According to r²SCAN+SOC, In3AlN3P [No. 156] has a N(E) within ~0.2 eV of EF of 0.074 states/eV per atom. At the PBEsol level, NbCr7 [I4/mmm] shows a N(E) within ~0.2 eV of EF of 0.653 states/eV per atom, a modulus of rigidity (Hill average) of 108.5 GPa, a Young's modulus (Voigt–Reuss–Hill average) of 285.7 GPa, a C11 of 395.9 GPa, a C12 of 233.7 GPa and a C13 of 152.2 GPa.